When F on C's site next to Ti on Si's site in 4H-SiC (P63mc) (4H polytype, charge 0, spin 1/2, on the hexagonal site of Si and the quasi-cubic site of C, about Cs symmetry, nucleus: Ti with 3 C at 1.99 to 2.08 Å and 1 F at 2.02 Å, part of the defect and with the most spin) is calculated with DD-PBE0 on HSE06 geometries (remark: not checked against measurements), the CQ(⁴⁷Ti) is 22.9 MHz. When a Mo dopant on a Ti site in antiferrodistortive SrTiO3 (charge 0, spin 1, about C4h symmetry, nucleus: Ti with 6 O at 1.88 to 1.99 Å, 3.9 Å from the atom with the most spin, mean of 2 alike) is calculated with PBEsol on HSE06 geometries (remark: not checked against measurements; some of the distortion may be the host's own), the CQ(⁴⁷Ti) is -9.49 MHz. When a vanadium dopant on a Ti site in rutile TiO2 (No. 136) (charge 0, spin 1/2, about C2v symmetry, nucleus: Ti with 6 O at 1.94 to 1.98 Å, 3.58 Å from the atom with the most spin, mean of 4 alike) is calculated with PBEsol on HSE06 geometries (remark: not checked against measurements; its structure isn't quite that of the measured centre), the CQ(⁴⁷Ti) is -15.4 MHz. We ran DD-PBE0 on HSE06 geometries on Al on Hf's site next to Ti on Hf's site in monoclinic HfO2 (P21/c) (charge 0, spin 1/2, about C1 symmetry, nucleus: Ti with 7 O at 1.89 to 2.31 Å, part of the defect, 2.24 Å from the atom with the most spin) (remark: not checked against measurements; a lower, rearranged state exists) and found that its CQ(⁴⁷Ti) is 42.3 MHz. We ran PBEsol on HSE06 geometries on a pair made of a S dopant on a N site and a Ti dopant on an Al site in 2H-AlN (charge +1, spin 1/2, about Cs symmetry, nucleus: Ti with 4 N at 1.91 to 2.38 Å and 1 S at 2.36 Å, part of the defect and with the most spin) (remark: not checked against measurements) and found that its CQ(⁴⁷Ti) is -27.4 MHz. When a Ti dopant on a Ge site in alpha-quartz GeO2 (No. 152) (charge +1, spin 1/2, about C1 symmetry, nucleus: Ti with 4 O at 1.76 to 1.99 Å, part of the defect, 1.99 Å from the atom with the most spin) is calculated with r2SCAN on HSE06 geometries (remark: not checked against measurements; a lower, rearranged state exists), the CQ(⁴⁷Ti) is 60.2 MHz. We ran r2SCAN on HSE06 geometries on a Ti dopant on a Hf site in zircon-type HfSiO4 (charge -2, spin 1, about Cs symmetry, nucleus: Ti with 8 O at 2.12 to 2.71 Å, part of the defect and with the most spin) (remark: not checked against measurements) and found that its CQ(⁴⁷Ti) is -40.8 MHz.